First-principles data

Calculations on an In atom (with a share of the trapped electrons; neighbours O at 2.11, 2.14, 2.26 and 2.46 Å; nearest metal In at 2.83 Å; 1.69 Å from the defect) at an O vacancy with one H 4.6 Å away (charge -1; as H on metal; the missing O was bonded to 3 In and 1 Zn; the metals nearest to the vacant site are In at 1.7 Å, In at 2.3 Å, In at 2.5 Å, In at 2.5 Å and Zn at 3.5 Å) in amorphous indium zinc oxide with an atomic In:Zn ratio of 1:1 with r2SCAN ΔSCF (remark: not checked against measurements; a learned potential made the glass; it may ionize in a larger cell; metals trap two of the electrons, and in HSE06 such forms are almost never as stable as charge +1; without the cell's charged background, about 0.2 eV higher per unit of positive charge) yield an E_B(In 3d) − ⟨E_B(In 3d, defect-free film)⟩ of -0.57 eV.

Calculations on an O atom (bonded to 4 In; 3.87 Å from the defect) at an O vacancy (charge 0; the missing O was bonded to 4 In; nearest metals In at 1.6 Å, In at 1.9 Å, In at 2.0 Å, In at 2.7 Å and In at 3.6 Å) in amorphous In-Ga-Zn oxide (In:Ga:Zn = 4:1:1) with r2SCAN meta-GGA (remark: such values missed their lab check; a learned potential made the glass) yield a ¹⁷O quadrupolar coupling constant C_Q of -1.89 MHz and a quadrupole asymmetry parameter η of 0.67.